First-principles data

BaAg$_{2}$As$_{2}$ in I4/mmm, #139, r2SCAN structure by DFT (r2SCAN) -> mean Fermi velocity 4.69 ×10⁵ m/s
SrPdIn$_{2}$ in Cmcm, #63, r2SCAN structure, axes a < c < b by DFT-PBEsol -> mean Fermi velocity 6.81 ×10⁵ m/s
KAu$_{3}$Sn$_{3}$ in Pmmn, #59, r2SCAN structure, axes a < b < c by DFT-PBEsol -> mean Fermi velocity 7.08 ×10⁵ m/s
BaPb in Cmcm, r2SCAN structure, axes c < a < b by LAK -> mean Fermi velocity 5.40 ×10⁵ m/s